Simulation summary

Q: What does DFT-PBEsol give for rhombohedral Sc2AlBiO6 [R3, No. 146]?
A: The theoretical energy band gap is 2.8 eV.

Task: estimate the DFT-r2SCAN result for an orthorhombic CaF2(010) slab [Pmc21, No. 26] (film 16.7 angstroms in thickness).
Answer: surface energy per unit area 0.8 J m⁻²
In experiments on CaF2 (fluorite, Fm-3m), the surface energy is 0.45 J/m² (controlled cleavage).

Task: estimate the DFT-PBE result for Ge substituting for Si (site 2 of 4) in SiO2 [P1] (1 in 8).
Answer: a-axis length 5.003 Å, lattice parameter b 7.223 Å, c 7.232 Å, average distance from the dopant site to its 4 nearest neighbors 1.767 Å and relative change in volume per atom 1.472 %

Task: estimate the r2SCAN+rVV10 result for monoclinic Sb8Te3Se2S7 [Pm, No. 6] (remark: doubtful: it includes the strain energy of another functional's geometry).
Answer: ΔE_mix vs. Pm Sb8Se5S7 and Pm Sb8Te5S7 2.100 meV/atom